## AgH4GaO4 in P2/m, at 1 GPa
PBE+D3(BJ) results
V/N: 8.9 Å^3/atom